DFT results

We ran r²SCAN+D3(BJ) on C4H4I2ZnN2 (space group C2/c, No. 15) (using the C4H4I2HgN2 cell parameters) and found that its harmonic mean of the directional hole effective masses is 0.836 m_e. We ran r²SCAN+rVV10 on SnBrI (space group Pnma, No. 62) (+1.5% biaxial strain in (001), no Poisson relaxation) and found that its harmonic mean of the directional hole effective masses is 0.624 m_e, its strain energy Es is 1.711 meV/atom and its mean biaxial stress (tension positive) is 0.512 GPa. We ran PBEsol on LaLuAl2O6 (space group P4/mmm) (at 6 GPa) (remark: doubtful) and found that its harmonic mean of the directional hole effective masses is 0.834 m_e. When a 2D form of ordered In0.75Ga0.25Te is calculated with LDA, the harmonic mean of the directional hole effective masses is 2.439 m_e. We ran PBEsol on NaBrF2 (space group R-3m) (at 5 GPa) and found that its harmonic mean of the directional hole effective masses is 0.979 m_e. We ran LDA on N (space group P63/mmc, No. 194) (at 1.5 GPa) (remark: doubtful) and found that its harmonic mean of the directional hole effective masses is 2.287 m_e. We ran SCAN on In2Al5P3As4 (space group R3m, No. 160) (at 4 GPa) and found that its harmonic mean of the directional hole effective masses is 0.283 m_e. We ran GLLB-SC on Pb4H6Cl10Si4 (space group P-1, No. 2) (at 1.5 GPa) (remark: doubtful) and found that its harmonic mean of the directional hole effective masses is 6.114 m_e. When C2As2F12N2Te4 (space group P21/c, No. 14) is calculated with LDA (remark: doubtful), the harmonic mean of the directional hole effective masses is 3.968 m_e. When BaSrTi2Sn4O12 (space group I4mm, No. 107) (+1% (001) biaxial strain) is calculated with PBEsol, the harmonic mean of the directional hole effective masses is 1.005 m_e, the strain energy Es is 1.432 meV/atom and the mean biaxial stress (tension positive) is 1.992 GPa. We ran LDA on rhombohedral KNbO3 (space group R3m, No. 160) (remark: doubtful) and found that its harmonic mean of the directional hole effective masses is 1.418 m_e. We ran LDA on MgZn4SeTe4 (space group R3m, No. 160) and found that its harmonic mean of the directional hole effective masses is 0.207 m_e.